Calculated properties

Compound; Symmetry; System; Theory; Result
Hf3Zr3PtSb2; P-62m; (0001)-plane biaxial strain: +1%; MS-B86bl; computed energy gap 0.0 eV
LuNiSi; I41md; -; HISS; electronic density of states near the Fermi level (within about 0.2 eV) 0.420 states/eV per atom